DFT results

[r²SCAN] Pd6InPb [P4/mmm]: formation energy referenced to the Pm-3m phases of Pd3In and Pd3Pb = 5.489 meV per atom